Calculated properties

third transition state in the aqueous cleavage of the Sc-O bond of Sc(OH)2(H2O)-OSi(OH)3 (a cluster model of a silicate of Sc) by HCl, 3 further explicit waters, etchant at 1 mol/L, its parts already together, a path on which the metal first binds the new group; at this point: Sc-O breaks
functional: B3LYP-D4/C-PCM
scandium–oxygen separation along the bond to the leaving group: 3.136 Å
magnitude of the imaginary wavenumber: 66 1/cm

the first intermediate in the aqueous cleavage of the Sc-O bond of ScF2(H2O)-OSc(OH)2(H2O) (a cluster model of Sc2O3) by HF2⁻, 3 further explicit waters, etchant at 1 mol/L, a path on which the metal first binds the new group; at this point: with the bond whole and a new group other than water on the metal
functional: B3LYP-D4/C-PCM
scandium–oxygen separation along the bond to the leaving group: 2.123 Å

gaseous Sc(OEt)3⁻, doublet, anion of: triethoxoscandium
functional: ωB97X-D3(BJ)
distance from the scandium centre to a ligand oxygen atom: 1.932 Å
θ(O–Sc–O): 109 deg